{"formula": "YCrNbO6", "sg": "P2_1/c", "xc": "r2SCAN+U", "calculated smallest direct gap [eV]": 1.01}
{"formula": "V12Cu3Ga4AlN4 (12-32)", "sg": "R3", "xc": "r²SCAN", "surface energy [J/m²]": 2.63}
{"formula": "Fe2AlIrO6", "sg": "Pnnm", "xc": "r2SCAN, by a search for non-collinear orders", "M_tot (noncollinear) [μB per formula unit]": 0.00}
{"formula": "LuCuO3", "sg": "Pnma", "xc": "r2SCAN+U, quasi-harmonic to first order", "r2SCAN+U CTE along c at 300 K [10⁻⁶/K]": 10.9}
{"formula": "Ca5CAs2", "sg": "P-62m", "xc": "r²SCAN", "calculated bandgap [eV]": 0.00}
{"formula": "Ni7Ge", "sg": "Fm-3m", "xc": "r²SCAN", "bulk modulus B [GPa]": 208}
{"formula": "Sb2O3", "sg": "P2_12_12_1", "xc": "diffusion Monte Carlo on cohesion (with LDA's fixed nodes)", "DMC cohesive energy [eV/atom]": 4.10, "experiment": "Sb2O3 (phase not stated): cohesive energy = 4.14 eV per atom (heats of formation)"}
{"formula": "Fe2GaC", "sg": "P6_3/mmc", "xc": "r²SCAN", "formation energy from the elements [eV/atom]": 0.11}
{"formula": "CrSeI", "sg": "P3m1", "xc": "r2SCAN+rVV10", "calculated smallest direct gap [eV]": 1.21}
{"formula": "CaIrO4", "sg": "Pbcn", "xc": "r²SCAN", "maximum local magnetic moment [μ_B]": 0.93, "net magnetization [T]": 0.00, "min(E_non-FM) − EFM [meV per magnetic atom]": -114}
{"formula": "SmBiMoO5", "sg": "P-1", "xc": "r2SCAN+rVV10", "formation energy from the elements [eV/atom]": -2.46}
{"formula": "Pt3AlO2", "sg": "R-3m", "xc": "r²SCAN", "formation energy from the elements [eV/atom]": -1.30}
{"formula": "NiMo6Te6", "sg": "C2/m", "case": "double counting: fixed, bands: r2scan, kelvin: 600", "xc": "r2SCAN+DMFT at 600 K with a fixed double counting", "spectral weight on magnetic ions normalised to the total at the poorer edge of the DMFT energy gap, assigned 0 if there is no gap or a broad band sets it [%]": 0.00}
{"formula": "Li2AgSiO4", "sg": "C2/c", "xc": "HSE", "volume per atom [A^3/atom]": 11.1}
{"formula": "Na2BeS2", "sg": "Ibam", "xc": "HSE", "calculated smallest direct gap [eV]": 4.90}
{"formula": "P2SI4", "sg": "Fdd2", "xc": "HSE", "calculated smallest direct gap [eV]": 2.86}